| Formula | Space group | Theory | Theoretical minimum direct energy gap [eV] |
|---|---|---|---|
| CuSO4·5H2O | P-1 | HSE06 | 4.58 |
| Ba6Bi4O (barium bismuth oxide) | #128 | HSE06 | 0.32 |